r2SCAN+rVV10 with HSE06 band edges run on monoclinic arsenic(III) selenide in P21/c, #14, gold interstitial (remark: a lower state may be missing; such peaks were too low in GaN) finished: emission peak if radiative (hole capture at charge -1) = 0.68 eV
r2SCAN+rVV10 with HSE06 band edges run on 3R-molybdenum(IV) sulfide in R3m, #160, carbon interstitial (remark: a lower state may be missing; such peaks were too low in GaN) finished: emission peak if radiative (electron capture at charge 0) = 0.78 eV
r2SCAN with HSE06 band edges run on ordered Hf0.5Zr0.5O2 in P21, #4, platinum substitutional on zirconium, an ordered alloy (remark: such peaks were too low in GaN) finished: emission peak if radiative (electron capture at charge 0) = 1.26 eV
r2SCAN with HSE06 band edges run on Dy2O3 in Ia-3, Cr on Dy's site, on the 8a site with 6 O neighbours at a mean 2.28 Å (remark: such peaks were too low in GaN; this method missed its lab check on levels) finished: emission peak if radiative (electron capture at charge +1) = 2.69 eV
r2SCAN with HSE06 band edges run on InAlP2 in P-4m2, Fe on In's site (remark: such peaks were too low in GaN; this method missed its lab check on levels) finished: emission peak if radiative (electron capture at charge 0) = 0.99 eV
r2SCAN+rVV10 with HSE06 band edges run on MgZnSe2 in P-4m2, Ta on Zn's site, an ordered alloy (remark: such peaks were too low in GaN) finished: emission peak if radiative (electron capture at charge +2) = 1.33 eV
r2SCAN with HSE06 band edges run on normal spinel magnesium aluminum oxide, vanadium substitutional on aluminum (remark: such peaks were too low in GaN; this method missed its lab check on levels) finished: emission peak if radiative (electron capture at charge +1) = 2.99 eV
r2SCAN+rVV10 with HSE06 band edges run on Ge4Se3S in P-1, Cr on Ge's site, an ordered alloy, on the 2i site with 1 S + 2 Se neighbours at a mean 2.53 Å (remark: such peaks were too low in GaN; this method missed its lab check on levels) finished: emission peak if radiative (hole capture at charge -1) = 0.92 eV